Computed values

r²SCAN, static, by perturbation theory gives YAl₃(BO₃)₃(OH)₃ (Cc) a largest static nonlinear optical coefficient d for parallel polarisations of 0.52 pm/V and a powder average of the second-order non-linear coefficient d at zero frequency of 0.30 pm/V.

r²SCAN, static, by perturbation theory predicts that Li₂WSe₄ (I4̄) has a largest static nonlinear optical coefficient d for parallel polarisations of 32.96 pm/V and a powder average of the second-order non-linear coefficient d at zero frequency of 24.12 pm/V.

r²SCAN, static, by perturbation theory gives Cs₈Zn₃BeTi₄O₁₆ (P1) a largest static nonlinear optical coefficient d for parallel polarisations of 6.12 pm/V and a powder average of the second-order non-linear coefficient d at zero frequency of 4.39 pm/V.

r²SCAN, static, by perturbation theory predicts that LiGaSiSe₄ (I4̄) has a largest static nonlinear optical coefficient d for parallel polarisations of 31.76 pm/V and a powder average of the second-order non-linear coefficient d at zero frequency of 23.25 pm/V.

r²SCAN, static, by perturbation theory predicts that Cs₄Al₃Ti₄BO₁₆ (I4̄2m) has a largest static nonlinear optical coefficient d for parallel polarisations of 4.22 pm/V and a powder average of the second-order non-linear coefficient d at zero frequency of 3.09 pm/V.

the static χ⁽²⁾, static, by perturbation theory gives Cs₄Te₃SeS₂ (P1̄) a largest static nonlinear optical coefficient d for parallel polarisations of 0.00 pm/V and a powder average of the second-order non-linear coefficient d at zero frequency of 0.00 pm/V.

r²SCAN, static, by perturbation theory predicts that Be₂ThB₂O₇ (Pmn2₁) has a largest static nonlinear optical coefficient d for parallel polarisations of 2.40 pm/V and a powder average of the second-order non-linear coefficient d at zero frequency of 1.70 pm/V.

r²SCAN, static, by perturbation theory gives GaSe (P-6m2) a largest static nonlinear optical coefficient d for parallel polarisations of 30.50 pm/V and a powder average of the second-order non-linear coefficient d at zero frequency of 21.05 pm/V.

r²SCAN, static, by perturbation theory predicts that Cs₂AlTi₂BO₈ (I4̄2d) has a largest static nonlinear optical coefficient d for parallel polarisations of 4.95 pm/V and a powder average of the second-order non-linear coefficient d at zero frequency of 3.62 pm/V.

r²SCAN, static, by perturbation theory gives SiPO₃N (P1) a largest static nonlinear optical coefficient d for parallel polarisations of 1.85 pm/V and a powder average of the second-order non-linear coefficient d at zero frequency of 0.99 pm/V.

r²SCAN, static, by perturbation theory gives Y₂Be₃B₆O₁₅ (Cc) a largest static nonlinear optical coefficient d for parallel polarisations of 3.05 pm/V and a powder average of the second-order non-linear coefficient d at zero frequency of 1.73 pm/V.

r²SCAN, static, by perturbation theory predicts that YBe₂(BO₃)₂(OH) (C2) has a largest static nonlinear optical coefficient d for parallel polarisations of 2.27 pm/V and a powder average of the second-order non-linear coefficient d at zero frequency of 1.45 pm/V.

r²SCAN, static, by perturbation theory predicts that Cd₈Te₇Se (F4̄3m) has a largest static nonlinear optical coefficient d for parallel polarisations of 75.51 pm/V and a powder average of the second-order non-linear coefficient d at zero frequency of 55.27 pm/V.

r²SCAN, static, by perturbation theory predicts that ZnB2Se4 (I-4) has a largest static nonlinear optical coefficient d for parallel polarisations of 26.00 pm/V and a powder average of the second-order non-linear coefficient d at zero frequency of 19.03 pm/V.

r²SCAN, static, by perturbation theory predicts that YBO3 (R32) has a largest static nonlinear optical coefficient d for parallel polarisations of 4.27 pm/V and a powder average of the second-order non-linear coefficient d at zero frequency of 2.95 pm/V.

r²SCAN, static, by perturbation theory gives SiBO₂N (Ima2) a largest static nonlinear optical coefficient d for parallel polarisations of 3.07 pm/V and a powder average of the second-order non-linear coefficient d at zero frequency of 1.67 pm/V.